{"compound": "CaPdCl6", "space_group": "P-31c", "method": "HSE06 hybrid DFT", "theoretical electronic band gap of a single layer [eV]": 3.07}
{"compound": "Ag2Cd3P10", "space_group": "R3m", "system": "O on P's site, site 9b at 0.18 0.82 0.24", "method": "r2SCAN with HSE06 band edges", "remark": "further charges may be stable", "emission FWHM at 300 K for hole capture in charge state -1 [eV]": 0.27}
{"compound": "LaCu0.125Al0.875O3", "space_group": "R-3c", "system": "random solid solution", "method": "r2SCAN meta-GGA", "average magnitude of the local Cu spin moment (atomic spheres) [μB]": 0.98}
{"compound": "beta-Ga2O3", "space_group": "C2/m", "system": "S on O's site next to interstitial Li", "method": "r2SCAN meta-GGA", "pairing energy for S_{O}^{••} + Li_{i}^{•} → (S_{O}–Li_{i})^{•••} (> 0 is attractive) [eV]": -0.47, "pairing energy for S_{O}^{×} + Li_{i}^{•} → (S_{O}–Li_{i})^{•} (> 0 is attractive) [eV]": 0.03}
{"compound": "SrPdSn3(001) slab", "space_group": "I4mm", "system": "Sr-terminated, with Sn beneath", "method": "r2SCAN meta-GGA", "electron work function [eV]": 2.5}
{"compound": "SrMg2Sb0.476As1.524", "space_group": "P-3m1", "system": "random solid solution", "method": "r2SCAN+rVV10", "mean nearest-neighbour Mg–Sb distance [Å]": 2.82, "mean nearest-neighbour Mg–As distance [Å]": 2.69}
{"compound": "NiAs-type chromium(II) selenide(0001) slab", "system": "terminated by a half layer of Se, with Cr beneath", "method": "r2SCAN meta-GGA", "electron work function [eV]": 5.0}
{"compound": "orthorhombic perovskite LaTmO3(001) slab", "system": "terminated by 2 O, with O beneath", "method": "r2SCAN meta-GGA", "γ_surf [J/m²]": 1.3}